DFT results

[GAM] monoclinic Ba2Pd2TeSe (C2/m, no. 12): ΔE_mix vs. P63/mmc BaPdTe and P63/mmc BaPdSe = 6.269 meV per atom